compound, space group, functional, formation energy [eV per atom]
rhombohedral PbGeF6, R-3, r2SCAN, -2.69